| crystal | system | method | remark | initial-state O 1s core-level shift (CLS) from the mean O binding energy in the defect-free film [eV] | initial-state ΔBE(O 1s) vs. the same atom without the defect [eV] |
|---|---|---|---|---|---|
| amorphous InGaZnO4 | O atom (bonded to 2 Ga and 1 Zn; 3.28 Å from the defect) at an O vacancy holding one H (charge +1; as H on metal; the missing O was bonded to 1 In, 1 Ga and 1 Zn; nearest metals Zn at 2.0 Å, Ga at 2.0 Å, In at 2.5 Å, Ga at 2.7 Å and Ga at 3.1 Å) | r²SCAN | not checked against measurements; a learned potential made the glass; without the cell's charged background, about 0.2 eV higher per unit of positive charge; with the core hole its sign may differ | 0.37 | 0.09 |